DFT-r2SCAN gives C_S in titanium(IV) sulfide (I4₁/amd) (1-in-16 replacement) a substitutional energy of 5.0 eV.
DFT-PBEsol predicts that a (112̄0)-oriented surface of CGe₂Si₃ (P3m1) (3.6 Å thick film) has an electron affinity χ of 4.4 eV.